First-principles data

| compound | system | method | remark | result |
|---|---|---|---|---|
| hydroxylated monoclinic HfO<sub>2</sub>(-111) slab carrying 2.3 terminal OH groups, 2.3 bridging OH groups and 2.3 H<sub>2</sub>O molecules per square nanometer of surface | Ta atom (in C8H24N4Ta; bonded to 4 N, and to 2 O of the surface) of the adsorbed product of the step O-H* + Ta(NMe2)5 → O-Ta(NMe2)4* + HNMe2, coverage 0.76 × 10¹⁴ cm⁻² | r2SCAN ΔSCF on r2SCAN+rVV10 geometries | its lab check passed, but had no case like this; its calibration, in a metal, may not carry over; the product may have lower forms; less sure for a transition metal in a compound | Ta 4f7/2 binding energy (referenced to the vacuum level of the adsorbate-free surface, calibrated to one measured line) 30.20 eV |
| uncovered, distorted (100) face of TaN in its cubic phase | surface Ta atom (bonded to 5 N, and to Si of the adsorbate; 0.5 Å below the adsorbate-free surface's top heavy atom) beside intact adsorbed SiF4, coverage 0.65 × 10¹⁴ cm⁻² | r2SCAN ΔSCF on r2SCAN+rVV10 geometries | its lab check passed, but had no case like this; the thin slab distorts; the surface is metastable, as it has a lower form; partly dissociated, with a bond stretched by over 18%; the slab is probably too thin, so it may be 0.4 eV off; its calibration, in a metal, may not carry over | Ta 4f7/2 BE (vs. E<sub>F</sub>, one-point calibration to experiment) 23.76 eV |
| hydroxylated (010) face of beta-Ga<sub>2</sub>O<sub>3</sub> bearing 5.8 terminal and 5.8 bridging OH groups per square nanometer | Ta atom (in C8H24N4Ta; bonded to 4 N, and to O of the surface) of the adsorbed product of the step O-H* + Ta(NMe2)5 → O-Ta(NMe2)4* + HNMe2, coverage 0.73 × 10¹⁴ cm⁻² | PBEsol ΔSCF on r2SCAN+rVV10 geometries | its lab check passed, but had no case like this; its calibration, in a metal, may not carry over; the product may have lower forms; less sure for a transition metal in a compound | Ta 4f7/2 binding energy (referenced to the vacuum level of the adsorbate-free surface, calibrated to one measured line) 28.67 eV |
| uncovered (110) face of tantalum | surface Ta atom (bonded to 10 Ta, and to Si of the adsorbate; level with the adsorbate-free surface's top heavy atom) beside the adsorbed product of the step SiH2Cl* → SiH2* + Cl* (earlier: SiH2Cl2 dissociates at its bond to Cl), coverage 0.81 × 10¹⁴ cm⁻² | r2SCAN ΔSCF on r2SCAN+rVV10 geometries | its lab check passed, but had no case like this; the product may have lower forms | Ta 4f7/2 BE (vs. E<sub>F</sub>, one-point calibration to experiment) 21.79 eV; XPS chemical shift of Ta 4f7/2 from the substrate component 0.22 eV; initial-state component of the Ta 4f7/2 binding energy shift with respect to the substrate line 0.26 eV; screening component of the substrate-referenced tantalum 4f7/2 binding-energy shift -0.04 eV |